{"compound": "PtCdAg2", "space_group": "P-6m2", "method": "PBEsol", "⟨ρλ⟩ (orientational average) [10⁻¹⁶ Ω m²]": 9.905, "product of resistivity and electron mean free path in the ab plane [10⁻¹⁶ Ω m²]": 8.346, "out-of-plane (c-axis) ρλ product [10⁻¹⁶ Ω m²]": 15.82, "ν (Hill average)": 0.365, "longitudinal sound velocity v_l (polycrystalline) [km/s]": 3.839, "transverse sound velocity v_t of the polycrystalline aggregate [km/s]": 1.770}
{"compound": "tetragonal PtCu2Al", "space_group": "#123", "method": "PBEsol", "⟨ρλ⟩ (orientational average) [10⁻¹⁶ Ω m²]": 8.447, "product of resistivity and electron mean free path in the ab plane [10⁻¹⁶ Ω m²]": 8.053, "out-of-plane (c-axis) ρλ product [10⁻¹⁶ Ω m²]": 9.366, "ν (Hill average)": 0.341, "longitudinal sound velocity v_l (polycrystalline) [km/s]": 4.939, "transverse sound velocity v_t of the polycrystalline aggregate [km/s]": 2.429}